Calculated properties

Within r²SCAN, Cd3Hg3S5Te [No. 156] is found to have a cell parameter a of 4.249 Å and a unit cell dimension c of 20.87 Å. Within r²SCAN, N2RuZr4 [No. 63] is found to have a cell parameter a of 3.295 Å, a b-axis length of 11.17 Å and a unit cell dimension c of 11.82 Å. Substitutional zinc on the silver site in Ag2AlY [No. 225] (on 1 of 32 sublattice sites) was studied in r²SCAN, where its cell parameter a equals 6.796 Å, its doped-site bond distance d_avg, averaged over the 8 nearest neighbours equals 2.894 Å and its relative change in mean atomic volume equals -0.298 %. Within r²SCAN, substitutional chlorine on the boron site in AlBTa [No. 15] (on 1 of 10 sublattice sites) is found to have a cell parameter a of 3.265 Å, a b-axis length of 14.53 Å, a unit cell dimension c of 3.223 Å, a doped-site bond distance d_avg, averaged over the 2 nearest neighbours of 2.308 Å and a relative change in mean atomic volume of 2.408 %. Within r²SCAN, substitutional tin on the tantalum site in beta-lithium orthotantalate [No. 15] (on 1 of 4 sublattice sites) is found to have a cell parameter a of 8.502 Å, a b-axis length of 8.496 Å, a unit cell dimension c of 9.356 Å, a doped-site bond distance d_avg, averaged over the 6 nearest neighbours of 2.061 Å and a relative change in mean atomic volume of 1.081 %. Within r²SCAN, Ba4BiI5 [No. 71] is found to have a cell parameter a of 5.240 Å, a b-axis length of 9.455 Å and a unit cell dimension c of 20.13 Å. Within r²SCAN, Bi substituting for Cd (site 3 of 4) in Cd4Zn2Se3Te3 [P3m1] (1 in 12) is found to have a cell parameter a of 4.365 Å, a unit cell dimension c of 22.01 Å, a doped-site bond distance d_avg, averaged over the 4 nearest neighbours of 2.986 Å and a relative change in mean atomic volume of 1.601 %. Within r²SCAN, substitutional cesium on the barium site (site 1 of 2) in Ba3NaO9Ru2 [No. 164] (on 1 of 6 sublattice sites) is found to have a cell parameter a of 5.786 Å, a unit cell dimension c of 7.064 Å, a doped-site bond distance d_avg, averaged over the 12 nearest neighbours of 2.900 Å and a relative change in mean atomic volume of 0.958 %. Within r²SCAN, Pd2Se3 [No. 167] is found to have a cell parameter a of 6.478 Å and a unit cell dimension c of 16.87 Å. Substitutional aluminum on the zinc site in BaGe2YZn2 [No. 194] (on 1 of 12 sublattice sites) was studied in r²SCAN, where its cell parameter a equals 4.252 Å, its unit cell dimension c equals 18.17 Å, its doped-site bond distance d_avg, averaged over the 3 nearest neighbours equals 2.483 Å and its relative change in mean atomic volume equals 0.314 %. Within r²SCAN, substitutional bromine on the tellurium site (6-fold site) in pilsenite (Bi4Te3) (on 1 of 12 sublattice sites) is found to have a cell parameter a of 4.491 Å, a unit cell dimension c of 43.23 Å, a doped-site bond distance d_avg, averaged over the 6 nearest neighbours of 3.326 Å and a relative change in mean atomic volume of 0.015 %. ordered Zr0.6Ti0.4N [No. 139] was studied in r²SCAN, where its cell parameter a equals 3.164 Å and its unit cell dimension c equals 22.32 Å. Within r²SCAN, P substituting for O in anti-CdI2-type Ti2O [P-3m1] (1 in 9) is found to have a cell parameter a of 3.009 Å, a unit cell dimension c of 4.836 Å, a doped-site bond distance d_avg, averaged over the 6 nearest neighbours of 2.274 Å and a relative change in mean atomic volume of 4.382 %. Hf2PdSi2 [No. 71] was studied in r²SCAN, where its cell parameter a equals 3.792 Å, its b-axis length equals 5.371 Å, its unit cell dimension c equals 8.089 Å, its mass density equals 10.47 g/cm3, its mean NN distance equals 2.534 Å and its minimum interatomic distance equals 2.349 Å. Within r²SCAN, substitutional phosphorus on the bismuth site (site 1 of 2) in ordered Sc2As0.5Sb0.5Bi [No. 10] (on 1 of 8 sublattice sites) is found to have a cell parameter a of 7.109 Å, a b-axis length of 4.097 Å, a unit cell dimension c of 7.136 Å, a doped-site bond distance d_avg, averaged over the 6 nearest neighbours of 2.808 Å and a relative change in mean atomic volume of -1.840 %. Within r²SCAN, Zn substituting for Ga (next to 4 Sb) in Ga7P2As2Sb3 [P1] (1 in 14) is found to have a cell parameter a of 4.037 Å, a b-axis length of 5.817 Å, a unit cell dimension c of 14.90 Å, a doped-site bond distance d_avg, averaged over the 4 nearest neighbours of 2.575 Å and a relative change in mean atomic volume of -0.618 %.